ordered Sn$_{0.375}$Si$_{0.125}$Ge$_{0.5}$ (space group Amm2) (biaxially strained by -0.5% in the (100) plane) was studied in r²SCAN-L, where its density of states within about 0.2 eV of the Fermi energy equals 0.053 states/eV per atom. Within OFR2, Cu2InSnSb2 (space group R3m) (on the lattice of Au2InSnSb2) (remark: doubtful: it relaxed to a cell whose proportions differ from the given one's by over 8%) is found to have a density of states within about 0.2 eV of the Fermi energy of 0.447 states/eV per atom. GaRh$_{3}$ (space group I4/mmm) was studied in WC, where its density of states within about 0.2 eV of the Fermi energy equals 0.822 states/eV per atom and its avg. Fermi velocity v$_{F}$ equals 2.244 10⁵ m/s. Within optB86b-vdW+SOC, Ti2AlAg (space group P4/mmm) is found to have a density of states within about 0.2 eV of the Fermi energy of 1.239 states/eV per atom.